Calculated properties

oxygen-vacancy–fluorine complex near the interface of an amorphous Al2O3 film on amorphous SiO2, distance from interface 1 into the amorphous Al2O3: 2.1 Å by HSE06 (remark: one site in one model; an unsure charge correction; a lower structure may be missing; not checked against measurements) => EB, positive when bound, relative to interstitial F 5.1 Å deep in amorphous Al2O3, EF = E_VBM of amorphous Al2O3 1.34 eV, EB, positive when bound, relative to interstitial F 5.1 Å deep in amorphous Al2O3, EF at the centre of the amorphous Al2O3 gap 1.34 eV